Calculated properties

* SrSiAs₂ [I4̄2d]: HLE16 calculated energy band gap 1.3 eV